Computed values

crystal & symmetry & case & functional & result \\
\hline
HfSn3O8 (hafnium tin oxide) & C222 & vanadium incorporated on the Sn sublattice (site 2 of 2), 1-in-12 replacement & GGA-PBEsol & ΔE_sub -1.49 eV \\
GeO4Si & C2221 & - & HSE06@PBE & calculated direct band gap 6.142 eV \\
BCLa(100) surface & I4mm & 9.9 Å slab & GGA-PBEsol & electron affinity 1.90 eV \\
InGaAl6As8 (indium gallium aluminum arsenide) & Imm2 & - & GFN1-xTB (tight binding) & mixing energy relative to GaAl3As4 and InAl3As4 in the Amm2 structure -11.42 meV atom⁻¹ \\